Simulation summary

1. monoclinic La(SH)S in P2_1/m: r2SCAN + spin-orbit coupling Eg (r2SCAN+SOC) 2.80 eV
2. orthorhombic Na2TlSn2Cl7 (sodium thallium tin chloride) in Imm2: r2SCAN + spin-orbit coupling Eg (r2SCAN+SOC) 1.98 eV
3. PbTiTeO6 in P-31c: r2SCAN + spin-orbit coupling Eg (r2SCAN+SOC) 1.70 eV
4. K5NaBr6 in C2/m: r2SCAN + spin-orbit coupling Eg (r2SCAN+SOC) 4.92 eV
5. rhombohedral Ba2AcNbO6 (barium actinium niobium oxide) in R-3: r2SCAN + spin-orbit coupling Eg (r2SCAN+SOC) 3.61 eV
6. monoclinic MgSbS2Br in C2/m: r2SCAN + spin-orbit coupling Eg (r2SCAN+SOC) 2.15 eV
7. monoclinic SrAlVO5 (strontium aluminum vanadium oxide) in C2/c: r2SCAN + spin-orbit coupling Eg (r2SCAN+SOC) 2.65 eV
8. triclinic (C10H10N2)(C4O4) in P-1: r2SCAN + spin-orbit coupling Eg (r2SCAN+SOC) 2.14 eV